Simulation summary

TiFe2Ni3O8 (space group C2/m) / GGA-PBEsol (remark: doubtful) / electronic density of states near the Fermi level (within about 0.4 eV) 0.599 states/eV per atom / spin polarisation in the vicinity of the Fermi level -81.81 % / maximum site-projected spin moment 1.147 Bohr magnetons / mixing energy relative to Fe3Ni3O8 and Ti3Ni3O8 in the R-3m structure 3.149 meV atom⁻¹
WAl12 (space group Im-3) / GGA-PBEsol / volume 16.5 Å³ per atom